formula, symmetry, system, method, result
orthorhombic TiBi₂O₅, No. 36, -, r2SCAN+rVV10, density 7.54 g cm⁻³; energy relative to competing phases 32 meV atom⁻¹; crystal binding energy relative to isolated atoms 5.15 eV/atom
ceria (CeO₂), -, Liᵢ center, the study of a defect in HSE06 (with r2SCAN's lattice and size correction), "HSE06 donor charge transition level below the conduction band minimum 0.41 eV; min(ET − EV, EC − ET) for the deepest defect level in HSE06 0.41 eV"
rhombohedral chromium(III) fluoride (CrF₃), No. 167, -, r2SCAN+U, shear modulus G 47 GPa; Young's modulus 105 GPa
tetragonal Ga₂Ta₅Ge, No. 140, -, DFT (r2SCAN), formation energy per atom -0.34 eV/atom